DFT results

r2SCAN meta-GGA predicts that ZnCa2O3 (space group P-3m1) has a calculated bandgap of 3.69 eV.
HSE06 hybrid DFT predicts that In2Al5Sb6As (space group R3m) (-3% biaxial strain in the (0001) plane) has a calculated bandgap of 0.64 eV.